First-principles data

When O migration by the interstitial mechanism in MoSi2 in I4/mmm (in the fastest direction, within the (001) plane, under 1 bar each of H2O and H2, as if the solution stayed dilute and no compound formed) is calculated with r²SCAN+rVV10 + harmonic transition-state theory on rescaled r²SCAN geometries and vibrations (remark: not checked against measurements), the log10 permeability in atoms/(m·s) at 100 °C is -37.1, the log10 permeability in atoms/(m·s) at 400 °C is -11.2 and the log10 permeability in atoms/(m·s) at 800 °C is 0.9.
We ran RPBE + harmonic transition-state theory on rescaled r²SCAN geometries and vibrations on interstitial Ar (Ar_i) diffusion in Ir (iridium) in Fm-3m, no. 225 (at 1 bar Ar, assuming a dilute solution and no compound formation) (remark: not checked against measurements; the small cell strains the interstitial, raising its energy; the small cell strains the saddle, raising its energy) and found that its log10 permeability in atoms/(m·s) at 100 °C is -206.6, its log10 permeability in atoms/(m·s) at 400 °C is -107.6 and its log10 permeability in atoms/(m·s) at 800 °C is -61.6.
We ran PBEsol + harmonic transition-state theory on rescaled r²SCAN geometries and vibrations on interstitial F (F_i) diffusion in TiRu in Pm-3m, no. 221 (exposed to F2 at 1 bar, extrapolated from infinite dilution, ignoring compound formation) (remark: not checked against measurements) and found that its log10 permeability in atoms/(m·s) at 100 °C is -3.1, its log10 permeability in atoms/(m·s) at 400 °C is 6.2 and its log10 permeability in atoms/(m·s) at 800 °C is 10.6.
When interstitial C (C_i) diffusion in ZrSi2 (zirconium disilicide) in Cmcm, no. 63 (CH4/H2 atmosphere with 1 bar of each gas, along the fastest direction [001], extrapolated from the dilute regime assuming no compound forms) is calculated with PBEsol + harmonic transition-state theory on rescaled r²SCAN geometries and vibrations (remark: not checked against measurements; the barrier within one plane is at rougher settings; one hop wasn't confirmed by a DFT saddle, so a barrier may be higher), the log10 permeability in atoms/(m·s) at 100 °C is -38.2, the log10 permeability in atoms/(m·s) at 400 °C is -8.8 and the log10 permeability in atoms/(m·s) at 800 °C is 5.0.